Compound, Space group, Case, Method, Surface energy [J/m2]
TlCuHfSe3, Cmcm, "(041) surface, ending in half a plane of HfSe2 over Se", r2SCAN meta-GGA, 0.40